Simulation summary

compound	symmetry	functional	remark	result
CaLaCuFeO$_{6}$	Pc	r2SCAN+U	-	magnetic moment 0.20 μB/atom
La2RuRh3Si4	P-4m2	r²SCAN	-	states at the Fermi level per eV per atom of its element (La 5d) 0.54; states at the Fermi level per eV per atom of its element (La 4f) 0.066; states at the Fermi level per eV per atom of its element (Ru 4d) 0.40; states at the Fermi level per eV per atom of its element (Rh 4d) 0.29; states at the Fermi level per eV per atom of its element (Si 3p) 0.20
La$_{6}$Bi$_{2}$PTe$_{3}$	C2/m	r2SCAN+rVV10	-	states at the Fermi level per eV per atom of its element (La 5d) 0.62; states at the Fermi level per eV per atom of its element (La 4f) 0.093; states at the Fermi level per eV per atom of its element (Bi 6s) 0.003; states at the Fermi level per eV per atom of its element (Bi 6p) 0.080; states at the Fermi level per eV per atom of its element (P 3p) 0.032; states at the Fermi level per eV per atom of its element (Te 5s) 0.002
Ni$_{2}$RhCu	P4/mmm	r²SCAN	-	electrons per atom (filled shells, Ni 3d) 8.8; band centre from the Fermi level (filled shells, Ni 3d) -2.00 eV; electrons per atom (filled shells, Rh 4d) 8.3; band centre from the Fermi level (filled shells, Rh 4d) -3.22 eV; electrons per atom (filled shells, Cu 3d) 9.8; band centre from the Fermi level (filled shells, Cu 3d) -2.88 eV
NaPrTe$_{2}$	Fd$\bar{3}$m	HSE	4f levels left out	theoretical band gap 1.63 eV
Nb$_{3}$SeBr$_{4}$Cl$_{3}$	P3m1	r2SCAN+rVV10 shifted to the HSE06 gap	-	theoretical onset above band gap 0.00 eV; onset of direct absorption at 10 per μm 1.84 eV; direct absorption at 589 nm 6.1 per μm; efficiency of an ideal solar cell 0.5 μm thick by direct absorption 26.2 %
Nd$_{3}$Se$_{4}$	I$\bar{4}$3d	r2SCAN+rVV10	-	states at the Fermi level per eV per atom of its element (Nd 5d) 1.33; states at the Fermi level per eV per atom of its element (Se 4p) 0.12
Ca2Rh3PtSn4	P-4m2	r²SCAN	-	absorption of a small sphere in water (400 to 700 nm) 28 μm²/μm³; absorption of a small sphere in water (700 to 1350 nm) 5.2 μm²/μm³
AgNi$_{2}$IrO$_{6}$	R3	r2SCAN+U	-	magnetic moment 0.21 μB/atom
KBr$_{2}$F	P4/mmm	r2SCAN+rVV10	-	electrons per atom (filled shells, K 3p) 6.0; band centre from the valence band top (filled shells, K 3p) -12.28 eV; electrons per atom (filled shells, Br 4p) 4.9; band centre from the valence band top (filled shells, Br 4p) -2.32 eV; electrons per atom (filled shells, F 2p) 5.7; band centre from the valence band top (filled shells, F 2p) -2.95 eV
Sc$_{3}$Ag$_{3}$Au$_{2}$	P$\bar{6}$2m	r²SCAN	-	reflectance (450 nm) 47 %; reflectance (550 nm) 56 %; reflectance (633 nm) 60 %; reflectance (650 nm) 59 %
C13H15CuN3O5	Pc	r2SCAN+rVV10	-	volume 9.4 Å³/atom
CrRhO$_{4}$	P2$_{1}$/c	HSE	-	sizes of the largest moments within atomic spheres (Cr) 1.94 μB; sizes of the largest moments within atomic spheres (Rh) 0.48 μB; sizes of the largest moments within atomic spheres (O) 0.19 μB
Sc$_{2}$Ti$_{4}$Sn$_{3}$C$_{3}$	C2/c	r²SCAN	-	electrons per atom (filled shells, Sc 3d) 1.9; electrons per atom (filled shells, Ti 3d) 2.8; band centre from the Fermi level (filled shells, Ti 3d) -2.37 eV; electrons per atom (filled shells, Sn 5s) 1.5; band centre from the Fermi level (filled shells, Sn 5s) -7.54 eV; electrons per atom (filled shells, Sn 5p) 2.9
Sr$_{2}$Zn$_{5}$Ge$_{3}$	P4mm	r²SCAN	-	elastic constant (C11) 119 GPa; elastic constant (C12) 35.9 GPa; elastic constant (C13) 37.5 GPa; elastic constant (C33) 121 GPa; elastic constant (C44) 44.8 GPa; elastic constant (C66) 35.2 GPa
C$_{16}$H$_{12}$O$_{2}$	P2$_{1}$	HSE	-	theoretical least direct gap 3.40 eV; theoretical band gap with spin-orbit coupling 3.36 eV